Simulation summary

GGA-PBE predicts that cubic YSn3 (remark: doubtful) has a DOS within ~0.2 eV of EF of 0.508 states/eV per atom.